{"compound": "In2Al6SnSb7", "space_group": "C2", "system": "close pair", "method": "r2SCAN+SOC", "remark": "doubtful: it includes the strain energy of another functional's geometry", "pair binding energy (negative = bound) [eV]": 0.052}
{"compound": "Ba2Sc2Cu2Te3Se3", "space_group": "Cm", "method": "MACE-MPA-0 (machine-learned potential)", "enthalpy of formation [eV/atom]": -1.32}
{"compound": "monoclinic Zr2SeS", "space_group": "Pc", "method": "optB88-vdW", "volume per atom [Å³/atom]": 19.2}
{"compound": "NbCuSe2", "space_group": "P63mc", "system": "(11-20) surface, 8.8 Å film", "method": "r2SCAN", "E_vac − E_CBM [eV]": 4.39}